{"compound": "AgBiTe2", "space_group": "R-3m, rhombohedral", "method": "r2SCAN+rVV10", "plasma frequency along c [eV]": 0.41, "highest plasma frequency of any direction [eV]": 0.41}